Computed values

When Ca<sub>4</sub>Ga<sub>2</sub>N (space group No. 141) is calculated with DFT (PBEsol), the a-axis lattice constant is 4.741 Å, the lattice constant c is 27.90 Å, the density is 3.323 g/cm³, the mean nearest-neighbour distance is 2.530 Å and the closest atom–atom distance is 2.329 Å.
When Ni5Al3 (space group Cmmm) is calculated with TASK, the density of electronic states g(E) within roughly 0.4 eV on either side of the Fermi level is 0.416 states/eV per atom.
We ran AM05 on neutral antisite Cu on the Pd sublattice (site 2 of 7) in Pd<sub>14</sub>CuBi (space group No. 38) (32-atom host supercell, chemical potentials taken from the elemental phases) (remark: doubtful: it includes the strain energy of another functional's geometry) and found that its defect formation energy is -0.1 eV.
When a (001) film of AuBi (about 12 Å thick, with Pd for the outermost Au) is calculated with DFT (PBEsol) (remark: doubtful), the density of electronic states g(E) within roughly 0.2 eV on either side of the Fermi level is 0.578 states/eV per atom.
When ordered Mg<sub>0.25</sub>Cd<sub>0.75</sub>Te (space group No. 6) is calculated with DFT (r2SCAN), the a-axis lattice constant is 7.561 Å, the length of lattice vector b is 4.625 Å and the lattice constant c is 7.986 Å.
When RhMn<sub>2</sub>NiSe<sub>8</sub> (space group No. 12) is calculated with DFT (PBEsol) (remark: not the ground state), the density of electronic states g(E) within roughly 0.4 eV on either side of the Fermi level is 0.486 states/eV per atom, the degree of spin polarisation around E<sub>F</sub> is -2.87 % and the highest spin magnetic moment among all atomic sites is 3.246 Bohr magnetons.
We ran HSE03+SOC on Ag<sub>5</sub>PdAl<sub>9</sub> (space group No. 146) (remark: doubtful: it includes the strain energy of another functional's geometry) and found that its mixing enthalpy with respect to P-3m1 Ag<sub>2</sub>Al<sub>3</sub> and P-3m1 Pd<sub>2</sub>Al<sub>3</sub> is -13.42 meV atom⁻¹.
We ran DFT (r2SCAN) on IrPdGe (100) (space group No. 129) (9.6 Å thick film) and found that its mean nearest-neighbour distance is 2.440 Å, its geometric slab thickness excluding atomic radii is 8.003 Å and its closest atom–atom distance is 2.382 Å.
We ran hybrid DFT (HSE06) on RhCu2 (space group P-3m1) and found that its density of electronic states g(E) within roughly 0.2 eV on either side of the Fermi level is 0.497 states/eV per atom and its Fermi-surface average of v<sub>F</sub> is 6.152 10⁵ m/s.
We ran N12 on Sc<sub>8</sub>ZnCuSe<sub>2</sub>S<sub>4</sub> (space group No. 12) and found that its density of electronic states g(E) within roughly 0.4 eV on either side of the Fermi level is 0.568 states/eV per atom.
When titanite-type CaGe<sub>2</sub>O<sub>5</sub> (space group No. 15) is calculated with DFT (LDA), the calculated maximum bandgap in the neighbourhood of the Fermi energy is 2.741 eV and the calculated energy separation between the highest filled and lowest empty states is 2.741 eV.
When a neutral N monovacancy (site 2 of 6) in ScGa<sub>2</sub>Al<sub>3</sub>N<sub>6</sub> (space group No. 156) (36-atom host supercell, chemical potentials taken from the elemental phases) is calculated with DFT (r2SCAN), the defect formation energy is 4.5 eV.